Computed values

Within transition-state theory on ωB97M(2)//PBE0-D3(BJ), the gas-phase reaction Hf(OEt)4 + HF → HfF(OEt)3 + EtOH (remark: not checked against measurements; the reactants first form a complex; the barrier from the reactants' complex may be much higher) is found to have a log10 of the rate per molecule in s⁻¹ under 100 Pa of the co-reactant (200 °C) of 5.8, a log10 of the rate per molecule in s⁻¹ under 100 Pa of the co-reactant (300 °C) of 5.0 and a log10 of the rate per molecule in s⁻¹ under 100 Pa of the co-reactant (400 °C) of 4.5. Within HSE06 + transition-state theory with a kT/h prefactor, a Si dangling bond (backed by two Si and one Ge, a centre of the Pb family) near the interface of SiO2 on pseudomorphic Si0.5Ge0.5(001) with the in-plane lattice constant of Si (0.9 Å into the Si0.5Ge0.5 from interface 1, total charge +1, reaction: Si-H + H in a bond of the channel → bare Si + H2) (remark: one path at one site in one model; this method missed its lab check) is found to have a log10 of the zero-point-corrected forward rate per second (at 125 °C) of -3.2, a log10 of the zero-point-corrected forward rate per second (at 400 °C) of 3.6, a log10 of the zero-point-corrected reverse rate per second (at 125 °C) of 3.7 and a log10 of the zero-point-corrected reverse rate per second (at 400 °C) of 7.7. Within DFT (LDA), Mn on the Sc site at the Σ5 (310)[001] symmetric tilt grain boundary of L1_2 Al3Sc (0.95 solute atoms per nm²) is found to have a magnetic moment of the Mn solute of 2.71 μB. Within ωB97M-V//ωB97X-D3(BJ), the gas-phase dissociation SiH3(CF3) → SiH3 + CF3 (remark: not checked against measurements) is found to have a bond dissociation energy at 0 K of 3.72 eV. Within ωB97M-V//ωB97X-D3(BJ), the product complex of the gas-phase ligand exchange Rh(CH2CHCH2)(CO)2 + SiH3N(CH3)2 → Rh(N(CH3)2)(CO)2 + SiH3CH2CHCH2 (singlet) (remark: not checked against measurements) is found to have an enthalpy at 298 K relative to the separated reactants of 86.1 kJ/mol. the formation of Ta(NH)Br2* and HBr* from Ta(NH)Br3* and H* on the nitrogen-terminated (10-11) facet of ε-TaN was studied in RPBE//rev-vdW-DF2 (remark: the path may rise further; only an estimate, as no saddle converged), where its activation barrier from the separately adsorbed reactants equals 4.03 eV. zb-GaN:Er with Er on 8.33% of cation sites (stress-free, one quasi-random Ga44Er4N48 cell) was studied in DFT (LDA) (remark: not checked against measurements), where its energy relative to the wurtzite phase equals 20.8 meV per formula unit. Within RPBE//r²SCAN+rVV10, an inhibitor layer of butyl(dimethylamino)dimethylsilane (bound by SiMe2(nBu)(NMe2) → SiC8H20N* + ½ H2) on bare Mo(110) (1.54 nm² cell) (remark: r2SCAN+rVV10 missed its lab check on layers' densities and losses) is found to have a saturation coverage (until sites run out or further molecules gain over 1.3 eV less than the first) of 2.0 molecules per nm². Within r²SCAN ΔSCF on r²SCAN+rVV10 geometries, a Si atom (in C3H9Si; bonded to 3 C, and to O of the surface) of the adsorbed product of the step O-H* + SiMe3(NMe2) → O-SiMe3* + HNMe2 on hydroxylated monoclinic ZrO2(-111) surface (4.5 bridging OH/nm²) (coverage 0.75 per nm²) (remark: not checked against measurements; the product may have lower forms) is found to have a core-level Si 2p3/2 binding-energy shift (relative to Si bonded to N and 3 C in gaseous SiMe3(NMe2)) of -0.40 eV, an initial-state part of the Si 2p3/2 shift (relative to Si bonded to N and 3 C in gaseous SiMe3(NMe2)) of 0.58 eV and a final-state (screening) part of the Si 2p3/2 shift (relative to Si bonded to N and 3 C in gaseous SiMe3(NMe2)) of -0.98 eV. the gas-phase dissociative ionization e⁻ + Mo(NtBu)(OH) → Mo(OH) + NtBu⁺ (rearranged) + 2 e⁻ was studied in B2GP-PLYP-D3(BJ)//ωB97X-D3(BJ) (remark: not checked against measurements), where its thermochemical threshold energy at 0 K equals 11.21 eV. A Zn atom (neighbours O at 1.94, 1.95, 2.26 and 2.36 Å; H at 1.58 Å; nearest metal Ga at 2.92 Å; 1.58 Å from the defect) at interstitial H (charge -1; as H on metal; nearest metals Zn at 1.6 Å, Ga at 1.8 Å, Ga at 2.7 Å, Ga at 3.4 Å and Ga at 3.4 Å) in amorphous In-Ga-Zn oxide (In:Ga:Zn = 1:4:1) was studied in HSE06 on r²SCAN geometries (remark: such values missed their lab check; a learned potential made the glass; usually not the lowest form at this charge), where its quadrupole coupling C_Q of ⁶⁷Zn equals 28.9 MHz and its field-gradient asymmetry η equals 0.66. Within ωB97M-V//ωB97X-D3(BJ), gaseous CoCl(NHMe2) (name: chloro(dimethylamine)cobalt) (remark: not checked against measurements) is found to have an adiabatic ionization energy of 7.13 eV. Within B2GP-PLYP-D3(BJ)//ωB97X-D3(BJ), electron-attachment-induced CO loss from gas-phase CoBr(CO)3 giving CoBr(CO)2⁻ (remark: not checked against measurements; a ground state's spin is unsure) is found to have a thermochemical threshold energy at 0 K of -0.37 eV. an O vacancy holding one H in amorphous In-Ga-Zn oxide (In:Ga:Zn = 5:1:3) (charge -1, with H bonded to Zn at 1.73 Å, In at 1.96 Å, and 2.51 Å from the nearest O) was studied in DFT (r2SCAN) (remark: a learned potential made the glass; this method's wavenumbers just missed their lab check), where its highest harmonic wavenumber of H equals 1309 cm-1 and its Bader charge of H equals -0.47 e. Within HSE06 ΔSCF on r²SCAN geometries, interstitial In in zinc-blende InP (F-43m) (charge +1, atom: P with 5 In at 2.57 to 2.70 Å, 2.7 Å from the defect) (remark: such values missed their lab check, which had only other elements; one k-point can split like atoms by about 0.3 eV) is found to have a core-level P 2p binding-energy shift (relative to the perfect crystal) of 0.28 eV. Within rev-vdW-DF2, the decomposition of surface-bound SiHCl to surface-bound SiCl and hydrogen adatom on Rh(211) is found to have a Si-H distance in the transition state (breaking bond) of 2.02 Å, a magnitude of the transition state's imaginary frequency (rigid slab) of 520 cm-1, a net Bader charge on the adsorbate in the transition state of 0.47 e and a zero-point correction to the forward barrier of 0.01 eV.